Within HSE06 ΔSCF on r2SCAN geometries, a defect pair of a La dopant on an Al site and H at an interstitial site in corundum (Al2O3) (charge -1, atom: O with 3 Al at 1.74 to 1.91 Å, 1 La at 2.16 Å and 1 O at 2.27 Å, 2.0 Å from the defect) (remark: such values missed their lab check) is found to have an O 1s core-level shift relative to the perfect crystal of -1.25 eV.
Within r2SCAN meta-GGA, a Tc dopant on a Ga site in CuAu-type In0.5Ga0.5As (net spin 1 μB at charge +1 and 0 μB at charge 0) (remark: such values missed their lab check) is found to have an emission linewidth at 0 K for hole capture by the 0 charge state of 0.09 eV.
Within transition-state theory on HSE06-D3(BJ)//r2SCAN+rVV10, the reaction O-H* + Ru(EtCp)2 → O-Ru(EtCp)* + EtCpH (Ru(EtCp)2 = bis(ethylcyclopentadienyl)ruthenium) on amorphous MoO3 slab with a surface OH density of 4.1 per nm², modeling the native oxide on molybdenum (1.46 nm² cell, gas at 10 Pa) (remark: r2SCAN+rVV10 missed its lab check on sticking probabilities; an electron probably moves on adsorption; its electronic state is in doubt; one patch of a glass that a learned potential made; the adsorbed molecule is an ion) is found to have a log10 of the site-normalised net rate (s⁻¹) at 150 °C, parallel reactions not considered of -7.6, a log10 of the site-normalised net rate (s⁻¹) at 250 °C, parallel reactions not considered of -2.9, a log10 of the site-normalised net rate (s⁻¹) at 350 °C, parallel reactions not considered of -0.9 and a log10 of the site-normalised net rate (s⁻¹) at 450 °C, parallel reactions not considered of -0.8.
Within RPBE-D3(0) on r2SCAN+rVV10 geometries, a single HF molecule on suspended graphene with one H-terminated nanopore (one six-atom ring missing, one H on each of 6 rim atoms) (remark: r2SCAN+rVV10 missed its lab check on the few such cases measured) is found to have an adsorption energy at the physisorption minimum (negative for binding) of -0.232 eV.
The reaction O-H* + Sn(OMe)4 → O-Sn(OMe)3* + MeOH (first ligand exchange) on hydroxylated (0001) surface of wurtzite-type ZnO, bearing 5.6 bridging OH groups per square nanometre (1.08 nm² cell) was studied in r2SCAN+rVV10 (remark: the polar slab has an unscreened field), where its zero-point correction to E_TS, with the separated reactants as the zero of energy equals -0.02 eV and its ZPE(separated products) − ZPE(separated reactants) equals 0.04 eV.
Within r2SCAN + spin-orbit coupling, C49 TiSi2 (Cmcm, #63) (remark: not checked against measurements) is found to have a ρ₀λ product along a (constant mean free path approximation) of 18.8 ×10⁻¹⁶ Ω m², a b-axis ρ₀λ figure of merit in the constant-mean-free-path approximation of 42.2 ×10⁻¹⁶ Ω m², a (ρ₀λ)_c, constant mean free path of 18.2 ×10⁻¹⁶ Ω m² and a directionally averaged resistivity–mean free path product, constant-λ approximation of 22.8 ×10⁻¹⁶ Ω m².
Within rev-vdW-DF2, Ru_Pt in free-standing monolayer 1T-PtSe2 (remark: not checked against measurements) is found to have a formation energy when neutral (from hcp Ru and fcc Pt) of 1.38 eV.
Within RPBE//rev-vdW-DF2, the reaction 4 RuSi(s) + Si2H6(g) → 2 Ru2Si3(s) + 3 H2(g) (remark: not checked against measurements) is found to have an E_elec(products) − E_elec(reactants) of -1.25 eV, a reaction free energy at 200 °C with each gas at 1 bar of -2.17 eV, a reaction free energy at 300 °C with each gas at 1 bar of -2.35 eV and a reaction free energy at 400 °C with each gas at 1 bar of -2.52 eV.